Computed values

The point defect C_i in B1 magnesium oxide (lowest-energy structure on the migration pathway) was studied in r2SCAN (remark: the supercell may bias an open shell's anisotropy; not checked against measurements), where its P_min (q = 0), lowest principal value of the elastic dipole tensor Pij (P > 0 for expansion) equals 15.8 eV, its second-largest principal component of the elastic dipole tensor for charge state 0 (positive if the defect expands the lattice) equals 15.8 eV and its elastic dipole tensor, max. principal value (q = 0, > 0 for expansion) equals 24.5 eV.
Within HSEsol, the point defect Zn_In in IGZO (#10) (ordered cations, ground-state configuration in each charge state) (remark: the supercell may bias an open shell's anisotropy; not checked against measurements) is found to have a P_min (q = 0), lowest principal value of the elastic dipole tensor Pij (P > 0 for expansion) of -8.6 eV, a second-largest principal component of the elastic dipole tensor for charge state 0 (positive if the defect expands the lattice) of -7.7 eV and an elastic dipole tensor, max. principal value (q = 0, > 0 for expansion) of -2.8 eV.
Cr on B's site in BN (F-43m) (in its lowest form at each charge) was studied in HSE06 (remark: not checked against measurements), where its lowest of the three principal elastic dipole components, charge -1, Fermi level pinned to the VBM (positive = lattice dilation) equals 25.5 eV, its elastic dipole tensor, middle principal component, q = -1, EF at VBM, positive if the defect expands the lattice equals 31.7 eV and its P1 in the -1 charge state for EF = Ev (elastic dipole principal values ordered P1 ≥ P2 ≥ P3, positive for dilatation of the crystal) equals 31.7 eV.
The point defect As_i in bixbyite indium oxide (lowest-energy structure on the migration pathway) was studied in HSE06 (remark: a rival form or path lies close; not checked against measurements), where its lowest of the three principal elastic dipole components, charge +3, Fermi level pinned to the VBM (positive = lattice dilation) equals 16.8 eV, its elastic dipole tensor, middle principal component, q = +3, EF at VBM, positive if the defect expands the lattice equals 16.8 eV and its P1 in the +3 charge state for EF = Ev (elastic dipole principal values ordered P1 ≥ P2 ≥ P3, positive for dilatation of the crystal) equals 29.1 eV.
Within DD-r2SCAN, the point defect Ni_Zr in monoclinic zirconia (global-minimum configuration found for each charge state) (remark: the supercell may bias an open shell's anisotropy; not checked against measurements) is found to have a lowest of the three principal elastic dipole components, charge -1, Fermi level pinned to the VBM (positive = lattice dilation) of -10.2 eV, an elastic dipole tensor, middle principal component, q = -1, EF at VBM, positive if the defect expands the lattice of -1.4 eV and a P1 in the -1 charge state for EF = Ev (elastic dipole principal values ordered P1 ≥ P2 ≥ P3, positive for dilatation of the crystal) of 0.3 eV.
C on O's site next to interstitial H in α-Al2O3 (R-3c) (in its lowest form at each charge) was studied in HSE06 (remark: the supercell may bias an open shell's anisotropy; not checked against measurements), where its P_min (q = 0), lowest principal value of the elastic dipole tensor Pij (P > 0 for expansion) equals 5.4 eV, its second-largest principal component of the elastic dipole tensor for charge state 0 (positive if the defect expands the lattice) equals 6.5 eV and its elastic dipole tensor, max. principal value (q = 0, > 0 for expansion) equals 19.1 eV.
Within DD-r2SCAN, F on O's site next to O on N's site in Si2N2O (Cmc21) (in its lowest form at each charge) (remark: the pair may not be bound; not checked against measurements) is found to have a lowest of the three principal elastic dipole components, charge +2, Fermi level pinned to the VBM (positive = lattice dilation) of -11.0 eV, an elastic dipole tensor, middle principal component, q = +2, EF at VBM, positive if the defect expands the lattice of -5.0 eV and a P1 in the +2 charge state for EF = Ev (elastic dipole principal values ordered P1 ≥ P2 ≥ P3, positive for dilatation of the crystal) of -1.6 eV.
Ru on Ti's site in C54 TiSi2 (Fddd) was studied in r2SCAN (remark: not checked against measurements), where its P_min, lowest principal value of the elastic dipole tensor Pij (P > 0 for expansion) equals -6.7 eV, its middle principal value of the elastic dipole tensor Pij (positive = expands the crystal) equals -5.5 eV and its P1 (elastic dipole principal values ordered P1 ≥ P2 ≥ P3, positive for dilatation of the crystal) equals -4.3 eV.
Within PBEsol, the point defect Fe_i in HZO (#7) (chemically ordered alloy, most stable configuration on the diffusion path) (remark: a rival form or path lies close; the supercell may bias an open shell's anisotropy; not checked against measurements) is found to have a lowest of the three principal elastic dipole components, charge +3, Fermi level pinned to the VBM (positive = lattice dilation) of 11.3 eV, an elastic dipole tensor, middle principal component, q = +3, EF at VBM, positive if the defect expands the lattice of 13.5 eV and a P1 in the +3 charge state for EF = Ev (elastic dipole principal values ordered P1 ≥ P2 ≥ P3, positive for dilatation of the crystal) of 31.0 eV.
Within r2SCAN, N on O's site in β-Ga2O3 (C2/m) (in its lowest form at each charge) (remark: not checked against measurements) is found to have a lowest of the three principal elastic dipole components, charge -1, Fermi level pinned to the VBM (positive = lattice dilation) of 3.4 eV, an elastic dipole tensor, middle principal component, q = -1, EF at VBM, positive if the defect expands the lattice of 3.8 eV and a P1 in the -1 charge state for EF = Ev (elastic dipole principal values ordered P1 ≥ P2 ≥ P3, positive for dilatation of the crystal) of 5.4 eV.
Within HSE06, the point defect Pd_Si in alpha-quartz silica (global-minimum configuration found for each charge state) (remark: the supercell may bias an open shell's anisotropy; not checked against measurements) is found to have a lowest of the three principal elastic dipole components, charge -1, Fermi level pinned to the VBM (positive = lattice dilation) of -0.1 eV, an elastic dipole tensor, middle principal component, q = -1, EF at VBM, positive if the defect expands the lattice of 1.7 eV and a P1 in the -1 charge state for EF = Ev (elastic dipole principal values ordered P1 ≥ P2 ≥ P3, positive for dilatation of the crystal) of 11.8 eV.
The point defect Pt_i in wurtzite gallium nitride (#186) (global-minimum configuration found for each charge state) was studied in r2SCAN (remark: not checked against measurements), where its lowest of the three principal elastic dipole components, charge +1, Fermi level pinned to the VBM (positive = lattice dilation) equals 25.8 eV, its elastic dipole tensor, middle principal component, q = +1, EF at VBM, positive if the defect expands the lattice equals 26.1 eV and its P1 in the +1 charge state for EF = Ev (elastic dipole principal values ordered P1 ≥ P2 ≥ P3, positive for dilatation of the crystal) equals 34.5 eV.
The point defect Zr_Ni in fluorite-type nickel disilicide was studied in PBEsol (remark: not checked against measurements), where its P_min, lowest principal value of the elastic dipole tensor Pij (P > 0 for expansion) equals 13.4 eV, its middle principal value of the elastic dipole tensor Pij (positive = expands the crystal) equals 22.1 eV and its P1 (elastic dipole principal values ordered P1 ≥ P2 ≥ P3, positive for dilatation of the crystal) equals 22.1 eV.
Within DD-r2SCAN, the O_N–O_N complex in w-aluminum nitride (global-minimum configuration found for each charge state) (remark: not checked against measurements) is found to have a lowest of the three principal elastic dipole components, charge -2, Fermi level pinned to the VBM (positive = lattice dilation) of -1.3 eV, an elastic dipole tensor, middle principal component, q = -2, EF at VBM, positive if the defect expands the lattice of 22.3 eV and a P1 in the -2 charge state for EF = Ev (elastic dipole principal values ordered P1 ≥ P2 ≥ P3, positive for dilatation of the crystal) of 23.8 eV.
Within HSE06, the point defect Ti_i in diamond cubic silicon (lowest-energy structure on the migration pathway) (remark: the same calculation in r2SCAN missed its lab check) is found to have a P_min (q = 0), lowest principal value of the elastic dipole tensor Pij (P > 0 for expansion) of 3.2 eV, a second-largest principal component of the elastic dipole tensor for charge state 0 (positive if the defect expands the lattice) of 3.5 eV and an elastic dipole tensor, max. principal value (q = 0, > 0 for expansion) of 3.5 eV.
Within HSEsol, the point defect F_O in monoclinic hafnium oxide (global-minimum configuration found for each charge state) (remark: not checked against measurements) is found to have a lowest of the three principal elastic dipole components, charge -1, Fermi level pinned to the VBM (positive = lattice dilation) of 0.5 eV, an elastic dipole tensor, middle principal component, q = -1, EF at VBM, positive if the defect expands the lattice of 3.2 eV and a P1 in the -1 charge state for EF = Ev (elastic dipole principal values ordered P1 ≥ P2 ≥ P3, positive for dilatation of the crystal) of 12.3 eV.
Within r2SCAN, the point defect Vac_O in rhombohedral perovskite lanthanum aluminate (global-minimum configuration found for each charge state) (remark: rough, as the host's stress is far from linear; not checked against measurements) is found to have a lowest of the three principal elastic dipole components, charge +2, Fermi level pinned to the VBM (positive = lattice dilation) of -0.8 eV, an elastic dipole tensor, middle principal component, q = +2, EF at VBM, positive if the defect expands the lattice of -0.1 eV and a P1 in the +2 charge state for EF = Ev (elastic dipole principal values ordered P1 ≥ P2 ≥ P3, positive for dilatation of the crystal) of 2.0 eV.
Within DD-r2SCAN, Pd on Si's site in 4H-SiC (P63mc) (in its lowest form at each charge) (remark: not checked against measurements) is found to have a lowest of the three principal elastic dipole components, charge +1, Fermi level pinned to the VBM (positive = lattice dilation) of 6.4 eV, an elastic dipole tensor, middle principal component, q = +1, EF at VBM, positive if the defect expands the lattice of 6.4 eV and a P1 in the +1 charge state for EF = Ev (elastic dipole principal values ordered P1 ≥ P2 ≥ P3, positive for dilatation of the crystal) of 11.4 eV.
The point defect Mg_i in tetragonal germanium dioxide (lowest-energy structure on the migration pathway) was studied in PBEsol (remark: not checked against measurements), where its lowest of the three principal elastic dipole components, charge +2, Fermi level pinned to the VBM (positive = lattice dilation) equals 7.2 eV, its elastic dipole tensor, middle principal component, q = +2, EF at VBM, positive if the defect expands the lattice equals 18.2 eV and its P1 in the +2 charge state for EF = Ev (elastic dipole principal values ordered P1 ≥ P2 ≥ P3, positive for dilatation of the crystal) equals 29.7 eV.
The point defect Sn_i in zinc-blende SiGe (chemically ordered alloy, most stable configuration on the diffusion path) was studied in HSE06 (remark: a rival form or path lies close; not checked against measurements), where its P_min (q = 0), lowest principal value of the elastic dipole tensor Pij (P > 0 for expansion) equals 10.8 eV, its second-largest principal component of the elastic dipole tensor for charge state 0 (positive if the defect expands the lattice) equals 13.1 eV and its elastic dipole tensor, max. principal value (q = 0, > 0 for expansion) equals 20.7 eV.
The point defect Vac_Ca in alpha-calcium fluoride (global-minimum configuration found for each charge state) was studied in HSEsol (remark: the supercell may bias an open shell's anisotropy; not checked against measurements), where its lowest of the three principal elastic dipole components, charge -1, Fermi level pinned to the VBM (positive = lattice dilation) equals 2.6 eV, its elastic dipole tensor, middle principal component, q = -1, EF at VBM, positive if the defect expands the lattice equals 7.2 eV and its P1 in the -1 charge state for EF = Ev (elastic dipole principal values ordered P1 ≥ P2 ≥ P3, positive for dilatation of the crystal) equals 7.6 eV.
Within RPBE, the Mn_Ir–Vac_Ir complex in fcc iridium (#225) (lowest-energy structure on the migration pathway) (remark: a rival form or path lies close; the same calculation in PBEsol missed its lab check) is found to have a P_min, lowest principal value of the elastic dipole tensor Pij (P > 0 for expansion) of -14.2 eV, a middle principal value of the elastic dipole tensor Pij (positive = expands the crystal) of -13.6 eV and a P1 (elastic dipole principal values ordered P1 ≥ P2 ≥ P3, positive for dilatation of the crystal) of -13.6 eV.
The N_Ge–O_i complex in diamond-cubic germanium (#227) (global-minimum configuration found for each charge state) was studied in HSE06, where its lowest of the three principal elastic dipole components, charge -1, Fermi level pinned to the VBM (positive = lattice dilation) equals -13.7 eV, its elastic dipole tensor, middle principal component, q = -1, EF at VBM, positive if the defect expands the lattice equals -4.7 eV and its P1 in the -1 charge state for EF = Ev (elastic dipole principal values ordered P1 ≥ P2 ≥ P3, positive for dilatation of the crystal) equals 9.1 eV.
The Si_Y–Vac_O complex in bixbyite yttrium oxide (global-minimum configuration found for each charge state) was studied in r2SCAN (remark: not checked against measurements), where its lowest of the three principal elastic dipole components, charge +1, Fermi level pinned to the VBM (positive = lattice dilation) equals -11.5 eV, its elastic dipole tensor, middle principal component, q = +1, EF at VBM, positive if the defect expands the lattice equals -7.5 eV and its P1 in the +1 charge state for EF = Ev (elastic dipole principal values ordered P1 ≥ P2 ≥ P3, positive for dilatation of the crystal) equals -6.1 eV.